| compound | symmetry | case | method | remark | result |
|---|---|---|---|---|---|
| HfO2 | Pca21 | C on O's site next to a vacancy of O, charge +3, spin 1/2, on the O site with 3 Hf at a mean 2.10 Å and the O site with 4 Hf at a mean 2.18 Å, about C1 symmetry, nucleus: Hf with 7 O at 2.03 to 2.26 Å, 4.72 Å from the atom with the most spin | PBEsol on HSE06 geometries | the electron may be partly the host's own | net spin on the atom (in its Voronoi cell) 0.006 electrons |
| H₂O₂* → OOH* + H* on acac-precovered Ir(111) (3.1 acac/nm²) | - | 1.61 nm² cell, acac: acetylacetonate | optB88-vdW//rev-vdW-DF2 | the same calculation in rev-vdW-DF2 missed its lab check on clean surfaces' barriers; the layer has a lower arrangement that the search missed; the search may have missed a lower arrangement of the layer; any barrier to entering the layer is left out | energy of the transition state relative to the gas-phase reactant 0.02 eV |
| gaseous Fe(OH)2 | - | name: dihydroxoiron | G0W0@ωB97X-D3(BJ)//ωB97X-D3(BJ) | not checked against measurements | binding energy of occupied level 1 (counted from the highest, with levels of like energy grouped) 9.3 eV; binding energy of occupied level 2 (counted from the highest, with levels of like energy grouped) 10.4 eV; binding energy of occupied level 3 (counted from the highest, with levels of like energy grouped) 11.1 eV; binding energy of occupied level 4 (counted from the highest, with levels of like energy grouped) 11.2 eV; binding energy of occupied level 5 (counted from the highest, with levels of like energy grouped) 11.6 eV; binding energy of occupied level 6 (counted from the highest, with levels of like energy grouped) 12.0 eV |
| diamond (C) | - | I_{C} defect | r2SCAN with HSE06 band edges | an unsure finite-size correction | zero phonon line (electron capture at charge +2) 3.29 eV; relaxation energy (electron capture at charge +2) 0.40 eV; mean phonon energy (electron capture at charge +2) 100 meV; lower bound on the Huang Rhys factor (electron capture at charge +2) 4.0; classical barrier to nonradiative capture (electron capture at charge +2) 5.28 eV; emission width at 300 K (electron capture at charge +2) 0.48 eV |
| MoO₂I₂ + SiCl₄ → MoO₂ClI + SiCl₃I (gas-phase ligand exchange) | - | - | PW6B95-D3(BJ)//ωB97X-D3(BJ) | not checked against measurements | activation enthalpy at 298 K (from separated reactants, singlet path) 119.3 kJ/mol |
| underdense amorphous InGaZnO₄ of density 4.75 g/cm³ | - | O atom (of a hydroxyl; neighbours Zn at 1.98 Å (which has 4 O), Zn at 2.10 Å (3 O), In at 2.44 Å (5 O); H at 0.976 Å; 0.98 Å from the defect) at two interstitial H from a split H2 (charge 0; as one H on metal and a hydroxyl; the metals nearest to either H are In at 1.7 Å, Zn at 2.4 Å, Zn at 2.4 Å, In at 2.8 Å and Zn at 3.4 Å) | LAK on r2SCAN geometries | such values missed their lab check; a learned potential made the glass; the structure isn't a minimum in HSE06 | quadrupole coupling C_Q of ¹⁷O -5.99 MHz; field-gradient asymmetry η 0.32 |
| Nb | Im-3m, No. 229 | interstitial H paired with interstitial O, separated by 3.27 Å, 1 host atom adjacent to both, 4 Nb around H, 6 Nb around O, 108-site supercell | DFT-r2SCAN | not checked against measurements | binding energy (positive if they attract) -0.150 eV |
| amorphous oxide with a metal composition of In:Ga:Zn = 3:2:1 | - | O atom (bonded to 2 Ga and 1 Zn; 3.32 Å from the defect) at an O vacancy (charge +2; the missing O was bonded to 2 In, 1 Ga and 1 Zn; nearest metals Ga at 2.0 Å, In at 2.1 Å, Zn at 2.2 Å, In at 2.2 Å and In at 3.4 Å) | HSE06 on r2SCAN geometries | such values missed their lab check; a learned potential made the glass | quadrupole coupling C_Q of ¹⁷O 5.95 MHz |
| hafnon (HfSiO₄) | - | Ti_{Hf}–Al_{Si} pair, net charge -1 e | DFT-r2SCAN | - | Bader charge of O (one atom 2.9 Å from the defect's centre) -1.42 e; Bader charge of O (one atom 3.7 Å from the defect's centre) -1.46 e; Bader charge of O (one atom 3.9 Å from the defect's centre) -1.45 e; Bader charge of Si (one atom 4.1 Å from the defect's centre) 3.19 e; Bader charge of Hf (one atom 4.1 Å from the defect's centre) 2.73 e; Bader charge of Hf (mean over 2 atoms 4.3 Å from the defect's centre) 2.72 e |
| clean alpha-Al₂O₃ (1-102) | - | ordered monolayer of the alcohol C12H26O (R-OH → RO* + H*, R = dodecyl, H* on a surface anion), molecular coverage 4.11 nm⁻², 1 per periodic cell | r2SCAN+rVV10 on rev-vdW-DF2 geometries | not checked against measurements | reaction energy per molecule (from the uncoated surface and the gas, negative if favourable) -2.92 eV |
| TiAlN₂ | I4₁/amd, No. 141 | S interstitial migration, S on the N site with that N atom displaced, fastest direction, in the (001) plane, 1 bar S₂, dilute limit, no compound formation | RPBE + harmonic transition-state theory on rescaled r2SCAN geometries and vibrations | not checked against measurements; the small cell strains the interstitial, raising its energy; the small cell strains the saddle, raising its energy; one saddle of the network is mostly a move of host atoms, with an assumed prefactor; a lower path may have been missed | log10 of the permeability in atoms/(m s) (100 °C) -98.9; log10 of the permeability in atoms/(m s) (400 °C) -47.3; log10 of the permeability in atoms/(m s) (800 °C) -23.2 |
| Si2N2O | Cmc21 | C on N's site next to a vacancy of O, in its lowest form at each charge | DFT-r2SCAN | not checked against measurements | relaxation volume (charge +1, Fermi level at the valence band top) 9.4 Å³; relaxation volume (charge +1, Fermi level at the conduction band bottom) 20.1 Å³; slope of the formation energy with tensile biaxial strain in the (001) plane (charge +1, Fermi level at the valence band top) -84 meV/%; slope of the formation energy with tensile strain under uniaxial stress along [100] (charge +1, Fermi level at the valence band top) 58 meV/% |
| freestanding (100)-oriented nonpolar Pbcn ZrO₂ thin film with a thickness of 6 cation layers | - | O exchanged for NH on both surfaces at 1 per 29 Å² each, indexed to lattice parameters 5.0, 5.6 and 5.2 Å | one-shot HSE06 on r2SCAN+rVV10 orbitals and geometries | not checked against measurements | energy of the crystal that it was cut from relative to the bulk monoclinic (P21/c) phase 108.6 meV per cation |
| α-cristobalite SiO₂(101) surface with 4.9 single silanol groups per nm² | - | band of the rock of CH3 bonded to C (mixed with the C-C stretch of CH3 bonded to C; the 3rd highest in wavenumber of 5 such; 4 modes per cell) at the reacting site after the step O-SiMe3* + [AlMe2(OiPr)]2 → O-Al2Me3(OiPr)2* + SiMe4 (earlier: SiMe3(NMe2) binds at O-H and loses NMe2 as HNMe2), cell area 1.6 nm² | r2SCAN+rVV10 | such values missed their lab check in r2SCAN+rVV10; the product may have lower forms | harmonic wavenumber (intensity-weighted mean) 934 cm-1; harmonic wavenumber with D in place of H 714 cm-1 |
| amorphous oxide with a metal composition of In:Ga:Zn = 1:3:2 | - | O atom (bonded to 1 In, 1 Ga and 2 Zn; 3.85 Å from the defect) at interstitial H (charge -1; as H on metal; nearest metals Ga at 1.8 Å, Zn at 1.8 Å, Zn at 2.8 Å, In at 2.9 Å and Ga at 3.1 Å) | DFT-r2SCAN | such values missed their lab check; a learned potential made the glass; usually not the lowest form at this charge | quadrupole coupling C_Q of ¹⁷O 3.67 MHz; field-gradient asymmetry η 0.67 |
| amorphous oxide with a metal composition of In:Ga:Zn = 1:2:1 | - | O atom (bonded to 1 In, 1 Ga and 2 Zn; 3.78 Å from the defect) at an O vacancy with one H 3.3 Å away (charge -1; as H on metal; the missing O was bonded to 2 Ga and 1 Zn; the metals nearest to the vacant site are In at 1.5 Å, Ga at 1.8 Å, Zn at 2.1 Å, In at 3.2 Å and Ga at 3.3 Å) | DFT-r2SCAN | such values missed their lab check; a learned potential made the glass; metals trap two of the electrons, and in HSE06 such forms are almost never as stable as charge +1; the sign means little, as η is near 1 | quadrupole coupling C_Q of ¹⁷O -2.36 MHz; field-gradient asymmetry η 0.95 |
| amorphous indium-zinc oxide (1:5 In:Zn) | - | Zn atom (bonded to 4 O; 3.18 Å from the defect) at an O vacancy (charge 0; the missing O was bonded to 1 In and 3 Zn; nearest metals Zn at 1.7 Å, Zn at 1.9 Å, Zn at 2.0 Å, In at 2.6 Å and Zn at 3.1 Å) | DFT-r2SCAN | such values missed their lab check; a learned potential made the glass; it may ionize in a larger cell; the sign means little, as η is near 1 | quadrupole coupling C_Q of ⁶⁷Zn -10.6 MHz; field-gradient asymmetry η 0.99 |
| amorphous oxide with a metal composition of In:Ga:Zn = 2:3:1 | - | Ga atom (bonded to 4 O; 3.65 Å from the defect) at an O vacancy (charge 0; the missing O was bonded to 2 Ga and 1 Zn; nearest metals Ga at 1.5 Å, Zn at 1.8 Å, In at 2.5 Å, Ga at 3.0 Å and Zn at 3.2 Å) | LAK on r2SCAN geometries | such values missed their lab check; a learned potential made the glass | quadrupole coupling C_Q of ⁷¹Ga -11.4 MHz |
| vertical heterostructure of one PtS₂ monolayer on one polar α-In₂Se₃-type Al₂Te₃ monolayer | - | commensurate 2×2/√3×√3 heterobilayer, twist angle 30°, strain applied to the polar layer, whose dipole points at PtS₂ on its 4-fold coordinated face | rev-vdW-DF2 | not checked against measurements; rough, as the gap is nearly or fully closed | conduction band offset (PtS2's edge minus the polar layer's) -0.938 eV; conduction band edge of PtS2 relative to the vacuum below the polar layer -5.693 eV |
| polar orthorhombic (Pca21) HfO2 with Sc on 12.5% of the cation sites and W on 6.25% of the cation sites | - | stress-free, one quasi-random Hf26Sc4W2O64 cell | r2SCAN+rVV10 | - | mean Born effective charge of Sc 4.05 e; mean Born effective charge of Hf 5.23 e; mean Born effective charge of W 6.63 e; mean Born effective charge of O -2.59 e |
| reaction Zr(C2H5)CpCl2* → ZrCpCl2* + C2H5* on Al-terminated D023-ZrAl3(110) | - | - | harmonic transition-state theory on rev-vdW-DF2 | this method missed its lab check on barriers | log10 of the backward rate constant in s⁻¹ (300 °C, per site at unit coverages) 6.7 |
| clean (110) surface of tantalum | - | surface Ta atom (bonded to 10 Ta, and to 2 F of the adsorbate; 0.3 Å above the adsorbate-free surface's top heavy atom; one of 2 alike) beside reacted MoF6 (split into F4Mo (on Ta) and 2 × F (on Ta)), at a coverage of 0.81/nm² | r2SCAN on r2SCAN+rVV10 geometries | other products may be lower | Bader charge of Ta (ground state) 0.56 e; Bader charge of Ta (with the core hole, counting its charge) -0.14 e |
| N on O's site with added H near the interface of amorphous SiO2 on amorphous InGaZnO4 (model 2) | - | 1.8 Å into the amorphous SiO2 from interface 1 | DFT-HSE06 | one site in one model; the passivant doesn't stay bonded at the defect | net spin moment (charge state +4) 0.00 μB |
| gaseous NiCp(OH) | - | name: (cyclopentadienyl)(hydroxo)nickel | CCSD(T)//ωB97X-D3(BJ) | not checked against measurements | vertical ionization energy 8.36 eV; adiabatic ionization energy 8.03 eV; vertical electron affinity 0.84 eV; adiabatic electron affinity 1.08 eV; anion vertical detachment energy 1.89 eV |